Crystal & Symmetry & Case & Functional & Remark & Result \\
\hline
Ti₄N₃ (titanium nitride) & I4/mmm & carbon dopant on a nitrogen site (site 2 of 2), 16.7% C substitution & DFT-r2SCAN & - & length of lattice vector a 4.222 Å; c lattice constant 8.545 Å; average distance from the dopant site to its 6 nearest neighbors 2.119 Å; volume change per atom 1.195 % \\
intermetallic LiZrPdIn & F4̄3m & mercury dopant on an indium site, on 1 of 8 sublattice sites & PET-OMat-S+D3(BJ) (machine-learned potential) & - & ΔE_sub 0.62 eV \\
BaPdS₂ (barium palladium sulfide) & Cmcm & - & DFT-PBEsol & - & calculated E_gap (HOMO-LUMO) 0.169 eV; calculated widest DOS gap near the Fermi level E_F 0.257 eV \\
Ti2N & P-31m & (10-11) surface, 6.5 Å film & DFT-HSE06 & - & electronic density of states near the Fermi level (within about 0.2 eV) 0.423 states/eV per atom \\
Ca₃Hg₂P₄ (calcium mercury phosphide) & C2/m & - & vdW-DF3-opt1 & doubtful: it includes the strain energy of another functional's geometry & formation energy per atom -0.75 eV atom⁻¹ \\
Pd₃S (palladium sulfide) & Cmcm & phosphorus dopant on a sulfur site, on 1 of 8 sublattice sites & BEEF-vdW & doubtful: it includes the strain energy of another functional's geometry & ΔE_sub -0.52 eV \\
intermetallic WMn₂Ga & P4/mmm & (110) facet, d_slab = 4.2 Å & PBEsol+DMFT & - & largest local d moment surviving at long times in the paramagnet 1.573 μ_B; largest instantaneous d-electron local moment 2.498 μ_B; quasiparticle mass renormalization 2.864 \\
CdCo₂F₆ (cadmium cobalt fluoride) & P3̄1m & (101̄1) facet, d_slab = 13.2 Å & DFT-PBEsol & - & total magnetic moment per atom 0.67 Bohr magnetons per atom \\
La₂YScO₆ (lanthanum yttrium scandium oxide) & P6̄m2 & - & rSCAN & doubtful: it includes the strain energy of another functional's geometry & mixing energy relative to LaScO₃ and LaYO₃ in the P6̄m2 structure 16.96 meV/atom \\
intermetallic HfAu₂Al & P6₃/mmc & - & WC & - & electronic density of states near the Fermi level (within about 0.2 eV) 0.451 states/eV per atom \\
intermetallic Ca₃Mg₄La & P4/mmm & - & DFT-PBEsol & - & bulk modulus B_0 28 GPa \\
intermetallic Ni₅Pt₃Pd₆Al₂ & C2 & - & DFT-r2SCAN & doubtful & total magnetic moment per atom 0.32 Bohr magnetons per atom \\